First-principles data

crystal  space group  theory  surface formation energy [J/m^2]
(221)-oriented SrIrP surface  P2_13  r2SCAN meta-GGA  1.25